Compound & Symmetry & Case & Theory & Calculated energy of the lowest unoccupied state relative to the highest occupied state [eV] \\
\hline
α-BiI & C2/m & Sn substituting for Bi (site 2 of 4), 12.5% Sn & PBEsol+D3(BJ) & 0.000 \\